According to ωB97M-V/SMD//B3LYP-D4, YF2(H2O)-OY(OH)2(H2O) in an aqueous medium (prior to attack on the bond marked by the dash) has a Y-O Wiberg bond order (bond to the leaving group) of 0.49, an intrinsic atomic orbital charge on the central Y of 1.68 e, an intrinsic atomic orbital charge on the leaving O of -0.84 e, a HOMO energy of -10.547 eV and a LUMO energy (may be a diffuse state) of 0.451 eV.